DFT results

* Cs<sub>2</sub>BiF<sub>6</sub> [Fm-3m, no. 225]: r2SCAN+SOC mean density of states in a window of roughly ±0.2 eV centred on E<sub>F</sub> 0.547 states/eV per atom
* Zr2PdAl3 [P63/mmc], (10-10) surface, 4.6 Å film: PBEsol calculated bandgap 0.00 eV
* MnFe<sub>6</sub>Ge<sub>6</sub> [P6/mmm, no. 191]: r2SCAN mean density of states in a window of roughly ±0.4 eV centred on E<sub>F</sub> 0.446 states/eV per atom, electron spin polarization in an energy window around E<sub>F</sub> -19.18 %, largest local spin magnetic moment μ<sub>spin</sub> 4.029 μ_B
* Pt5PdNi6 [Immm]: r2SCAN+rVV10 (remark: doubtful: it includes the strain energy of another functional's geometry) E<sub>f</sub> -0.10 eV per atom